r²SCAN predicts that GePb2O6 (C222) has an enthalpy of formation of -0.87 eV per atom.